DFT results

Q: What does a mean-field microkinetic model on RPBE//rev-vdW-DF2 (worse than guessing on published processes) give for Ir deposition on the Ir(111) substrate by thermal ALD with Ir(acetylacetonate)(CO)2, CH3CH2I and H2 dosed in that order (doses: 10 Pa for 2 s then 100 Pa for 10 s then 100 Pa for 10 s, with 5 s purges, acac: acetylacetonate) (remark: this model missed its lab check; the model has no sink for the precursor's carbon, so any that stays limits growth; no growth of Ir; that may be false, as this functional puts deposition too far uphill)?
A: The net Ir growth per cycle (100 °C) is 0.00 atoms/nm².

Q: What does a mean-field microkinetic model on rev-vdW-DF2 (worse than guessing on published processes) give for IrSi growth on Si-terminated IrSi(011) (unit cell with b < a < c) by thermal ALD with sequential pulses of Ir(acac)3 and SiH3CH3 (doses: 10 Pa for 2 s then 100 Pa for 10 s, with 5 s purges, acac: acetylacetonate) (remark: this model missed its lab check; growth from the precursor alone may be false; the model has no sink for the precursor's carbon, so any that stays limits growth; unlimited, CVD-like growth from an endless supply of gas, off the film's composition, with solid C favoured)?
A: The net Ir growth per cycle (300 °C) is 4.0 atoms/nm² and the net Si growth per cycle (300 °C) is 6.7 atoms/nm².